At the PBEsol level, a (010)-oriented surface of RuIrO₄ (space group Cmmm, No. 65) (9.5 Å film) shows a work function of 5.81 eV.